DFT results

We ran r2SCAN+rVV10 on C₂HN₇O₆ (P2₁/c) and found that its formation enthalpy is 0.03 eV atom⁻¹.

When Na₇Sr₈Mn₈FeH₄₈ (P1) is calculated with r2SCAN, the formation enthalpy is -0.32 eV atom⁻¹.

When Sc₇CrB₁₆ (P6/mmm) is calculated with PBEsol, the formation enthalpy is -0.85 eV atom⁻¹.

When SrCa₇Ge₁₆O₄₀ (Cm) is calculated with r2SCANh, the formation enthalpy is -2.29 eV atom⁻¹.

We ran r2SCAN on NaErTi₂O₆ (Pmn2₁) and found that its formation enthalpy is -3.34 eV atom⁻¹.

We ran r2SCAN on La₂Ni₄ZnSb₃ (P4̄m2) and found that its formation enthalpy is -0.71 eV atom⁻¹.

We ran r2SCAN+rVV10 on Cu₂AlSe₃ (Cc) and found that its formation enthalpy is -0.56 eV atom⁻¹.

We ran HSE06 on Zn₂Ni₃SbO₈ (C2/m) and found that its formation enthalpy is -1.47 eV atom⁻¹.